Simulation summary

Formula & Space group & Theory & Remark & Alloy formation enthalpy from the C2/m parent compounds Pd$_2$ZnSi$_2$ and Ag$_2$ZnSi$_2$ [meV/atom] \\
\hline
AgPdZnSi2 & C2 & r2SCAN+D3(BJ)-ATM & doubtful & 6.015 \\
silver palladium zinc silicide (Ag$_3$PdZn$_2$Si$_4$) & C2 & HSE12 & doubtful: the cell and its end members may not have kept one structure & -5.226 \\